SnNCl in P3m1 (under uniaxial strain of -3% in the [1-100] direction) was studied in PBE+D3(BJ), where its avg. transverse strain ε_T equals 1.446 %.
Within GGA-PBEsol, CdMgSSe in R3m (under uniaxial strain of +1.2% in the [0001] direction) is found to have an avg. transverse strain ε_T of -0.359 %.
Within r²SCAN, In2AgIrBa in I4mm (under uniaxial strain of +1% in the [110] direction) is found to have an avg. transverse strain ε_T of -0.339 %.
NiCoGe4 in R-3m (under uniaxial strain of -1% in the [0001] direction) was studied in GGA-PBEsol, where its avg. transverse strain ε_T equals 0.321 %.
AlB5N6 in P-62m (under uniaxial strain of +3% in the [1-100] direction) was studied in r²SCAN+D3(BJ), where its avg. transverse strain ε_T equals -0.605 %.
GeSe2 in I-42d (+3% uniaxial strain along [001]) was studied in GGA-PBE, where its avg. transverse strain ε_T equals -1.635 %.
Within GGA-PBE, Al2BiScO6 in R3 (under uniaxial strain of -1.6% in the [0001] direction) is found to have an avg. transverse strain ε_T of 0.249 %.
α-LiAlO2 in R-3m (-1% uniaxial strain along [0001]) was studied in GGA-PBE, where its avg. transverse strain ε_T equals 0.062 %.
tetragonal perovskite RuSrO3 in I4/mcm (under uniaxial strain of -1.2% in the [110] direction) was studied in LDA, where its avg. transverse strain ε_T equals 0.397 %.
GeSiCSn in R3m (under uniaxial strain of -1% in the [0001] direction) was studied in GGA-PBEsol, where its avg. transverse strain ε_T equals 0.163 %.
Ta3Al3C5 in P63/mmc (-1% uniaxial strain along [1-100]) was studied in GGA-PBEsol, where its avg. transverse strain ε_T equals 0.295 %.
Within GGA-PBE, Ga2FeCr in P4/mmm (under uniaxial strain of +1.6% in the [110] direction) is found to have an avg. transverse strain ε_T of -0.418 %.